We ran r²SCAN on HSE06 geometries on the C_B–V_B complex in c-boron nitride (charge 0, spin 1, about Cs symmetry, nucleus: B with 4 N at 1.51 to 1.58 Å, 3.04 Å from the atom with the most spin, mean of 2 alike) and found that its boron-11 quadrupole coupling constant (QCC) is -0.50 MHz and its spin-up minus spin-down electron count in the atom's Voronoi cell is -0.009 electrons.